First-principles data

DFT (PBEsol) gives CoLi$_{6}$O$_{4}$ (P4$_{2}$/nmc, #137) a largest spin moment on one atom of 2.326 μB. DFT-LDA predicts that neutral antisite Ga on the As sublattice in AlAsGaP (Pmm2, #25) (32 atoms per supercell) has a largest spin moment on one atom of 0.010 μB. r2SCAN meta-GGA predicts that monoclinic Gd$_{2}$O$_{3}$ has a largest spin moment on one atom of 6.754 μB. DFT (PBEsol) gives AgCrSrTe$_{3}$ (010) (P2$_{1}$/m, #11) (thickness t = 4.2 Å) a largest spin moment on one atom of 3.041 μB. HSE06 hybrid DFT gives BiFeO$_{4}$ (110) (I4$_{1}$md, #109) (thickness t = 9.7 Å) a largest spin moment on one atom of 3.113 μB. r2SCAN meta-GGA gives Cl$_{6}$Cs$_{2}$TiTl (Fm$\bar{3}$m, #225) a largest spin moment on one atom of 0.871 μB. HSE06+D3(BJ) gives PtS$_{2}$Se$_{2}$V (C2/m, #12) a largest spin moment on one atom of 1.344 μB. SCAN+rVV10 gives gamma-MnSe (10$\bar{1}$0) (thickness t = 14.3 Å) (remark: not the ground state) a largest spin moment on one atom of 4.501 μB. HSE06 hybrid DFT predicts that Ba3FeTaNbO9 (P3m1) has a largest spin moment on one atom of 3.630 μB. r2SCAN+rVV10 predicts that F$_{6}$Mn$_{2}$Sr (10$\bar{1}$1) (P$\bar{3}$1m, #162) (thickness t = 14.0 Å) (remark: doubtful: the result may have an error that comes from the set-up or the analysis) has a largest spin moment on one atom of 4.436 μB. DFT (PBEsol) gives AuMnO$_{3}$ (100) (P2$_{1}$/m, #11) (thickness t = 4.4 Å) (remark: not the ground state) a largest spin moment on one atom of 3.215 μB. r2SCAN+rVV10 gives Ca$_{2}$MnO$_{4}$ (010) (Pbam, #55) (thickness t = 13.9 Å) a largest spin moment on one atom of 2.684 μB. MGGAC gives CrO$_{4}$Pd (110) (I4$_{1}$md, #109) (thickness t = 6.7 Å) a largest spin moment on one atom of 2.001 μB. OFR2 gives a vanadium atom occupying a Nb lattice site in Cl$_{6}$NbRb$_{2}$ (Fm$\bar{3}$m, #225) (1 out of 4) a largest spin moment on one atom of 1.881 μB. r2SCAN+rVV10 predicts that Cs$_{2}$H$_{6}$MnNa (11$\bar{2}$0) (P$\bar{3}$m1, #164) (thickness t = 6.2 Å) has a largest spin moment on one atom of 1.707 μB. r2SCAN meta-GGA gives a Pb atom occupying a Sn lattice site in NiPd$_{9}$Sn$_{2}$ (P4/mmm, #123) (1 out of 4) (remark: doubtful) a largest spin moment on one atom of 1.104 μB.